Calculated properties

When the recoil ejection of SiCl3 from the surface of Cl-modified Si(100) (8.5 Cl atoms/nm² added to the clean p(2×2) buckled-dimer surface) (one run with SiCl₃ recoiling as a unit at an initial 3.378 eV along the outward normal, bound to the surface by 1 Si–Si bond, its Si starting 1.35 Å below the uppermost atom, 1.18 nm² supercell at 0 K) is calculated with r2SCAN molecular dynamics (remark: may be off, as the trajectory didn't conserve energy well), the largest force drawing SiCl₃ back toward the surface is 2.00 eV/Å, the Δz(SiCl₃) at peak force is 1.31 angstrom, the emission angle θ with respect to the surface normal as the SiCl₃ comes clear is 40 °, the in-plane COM kinetic energy of the outgoing SiCl₃ as it escapes the surface is 0.02 eV, the internal (rotational + vibrational) kinetic energy of the ejected SiCl₃ as it comes clear is 0.06 eV and the kinetic energy Ek of the slab as the SiCl₃ comes free of the surface is 0.50 eV.
When N2O adsorbed on fluorinated α-Al2O3(0001), with 15.3 bridging F per nm² (coverage 0.73 per nm², intact) is calculated with r2SCAN+rVV10 (remark: not checked against measurements), the adsorption energy (negative if bound) is -0.18 eV.